Simulation summary

Compound; Symmetry; Theory; Electron effective mass [electron masses]
K2HfTe3O12; R-3m; r²SCAN; 0.43
W₂O₁₁P₂; #58; r²SCAN; 3.60